Calculated properties

When a surface Ir atom (bonded to 9 Ir, and to Br and Ti of the adsorbate; 1.2 Å below the adsorbate-free surface's top heavy atom) beside intact adsorbed TiBr4 on Ir(111), with a quarter layer of O in fcc hollows (2×2) (coverage 0.98 per nm²) is calculated with r2SCAN+rVV10 (remark: at best metastable, as a reacted form is lower; a bond of the surface opens), the shortest Ir–Ir bond length is 2.68 Å, the maximum Ir–Ir bond length is 2.82 Å, the bond length between surface Ir and adsorbate Br is 2.59 Å and the bond length between surface Ir and adsorbate Ti is 3.24 Å.